First-principles data

Compound & Symmetry & System & Functional & Lowest optical phonon frequency at Γ (imaginary shown as negative) [cm-1] & Mean clamped-ion dielectric constant & Long-wavelength index of refraction (isotropic average) & Optical birefringence (extraordinary minus ordinary) \\
\hline
Ca2LaNbO6 & R3, rhombohedral & at 4 GPa & PBEsol & 137.9 & 4.588 & 2.142 & -0.053 \\